{"compound": "Ga4PN3", "space_group": "No. 215", "method": "PET-OMat-S (machine-learned potential)", "energy of mixing ΔE_mix (reference states: GaN and GaP, both in space group F-43m) [meV/atom]": 197.5}